* TaNbN [P31m]: r2SCAN E_f -1.05 eV/atom
* Cs1 O2 V1 [Pnma]: PBE+U net magnetic moment μ 0.00 μ_B/atom
* Co1 F3 [Ibam]: r2SCAN+U site magnetic moment (max.) 3.09 μB, magnetization 0.00 T, min(E_non-FM) − E_FM -193 meV per magnetic atom; vs experiment: Co1 F3 (R-3c): ordered moment = 4.4 μB (for Co, 4.2 K)
* Mn3 O5 [P2/c]: r2SCAN+U min(E_non-FM) − E_FM 13 meV per magnetic atom